compound & system & method & remark & nuclear quadrupole coupling constant C_Q of ⁷¹Ga [MHz] & quadrupole asymmetry parameter η \\
\hline
InGaZnO$_{4}$ (amorphous, quench rate = 270 K/ps) & Ga atom (bonded to 4 O; 2.92 Å from the defect) at an O vacancy (charge +2; the missing O was bonded to 1 In, 1 Ga and 1 Zn; nearest metals Zn at 1.7 Å, In at 2.1 Å, Ga at 2.9 Å, Zn at 3.2 Å and Zn at 3.5 Å) & r²SCAN & such values missed their lab check; a learned potential made the glass; includes a lasting rearrangement of the glass & -13.7 & 0.31 \\